Computed values

According to r²SCAN, Al migration by the interstitial mechanism in monoclinic HfO2 [P21/c] (path: the lowest for long-range travel within one plane, charge +3) (remark: not checked against measurements) has a lowest eigenvalue of the saddle-point elastic dipole tensor relative to the orientation-averaged ground state (positive for lattice expansion) of -13.2 eV, an intermediate principal component of the activation elastic dipole, saddle point minus orientation-averaged ground state (positive if it expands the crystal) of 9.7 eV and a largest principal value of the saddle-point elastic dipole tensor relative to the orientationally averaged ground-state dipole tensor (positive for lattice expansion) of 18.0 eV.